DFT-r2SCAN predicts that orthorhombic Ba2Ca2Cu2Ga2O6SeS (Pmma) has a net magnetic moment of 0.00 μB/atom.

DFT-r2SCAN gives orthorhombic Tb2Ni2Zn (Immm) (remark: 4f moments left out) a net magnetic moment of 0.00 μB/atom.

DFT-r2SCAN predicts that Zr4Mn3Fe3Si2 (P-6m2) has a net magnetic moment of 0.46 μB/atom.

DFT-r2SCAN gives tetragonal YZr4N4 (I4/m) a net magnetic moment of 0.00 μB/atom.

DFT-r2SCAN predicts that hexagonal RbBa11Th4Au24Zn8 (P6/mmm) has a net magnetic moment of 0.00 μB/atom.

r²SCAN+U gives tetragonal CeTiO4 (I41/a) a net magnetic moment of 0.00 μB/atom.

DFT-r2SCAN predicts that monoclinic CsSb2O4(PO4) (C2/m) has a net magnetic moment of 0.00 μB/atom.

DFT-r2SCAN gives stannite Cu2HgGeTe4 (I-42m) a net magnetic moment of 0.00 μB/atom.